First-principles data

Ca3Al2F12 (space group Ia-3d)
functional: r²SCAN
volume: 13 Å³ per atom

NbGaCoS4 (space group Pm, No. 6)
functional: r²SCAN+rVV10
volume: 18 Å³ per atom

Hg2Te (space group P3m1, No. 156)
functional: r²SCAN+rVV10
volume: 33 Å³ per atom

Fe2CdTe4 (space group I-42m, No. 121)
functional: r²SCAN
volume: 31 Å³ per atom

MoTcBr7 (space group P-1)
functional: r²SCAN+rVV10
volume: 28 Å³ per atom

Mo2PtCuS6 (space group P3m1, No. 156)
functional: r²SCAN+rVV10
volume: 17 Å³ per atom

Ni8Sr3B8 (space group P-1, No. 2)
functional: r²SCAN
volume: 14 Å³ per atom

TiRb2Se2S (space group P-1, No. 2)
functional: r²SCAN+rVV10
volume: 33 Å³ per atom